Computed values

At the PBEsol level, tetragonal Ag₂GaAlO₄ (space group I4̄, #82) (remark: doubtful: the gap is so narrow that the bands may be inverted) shows a me* of 0.23 m_e.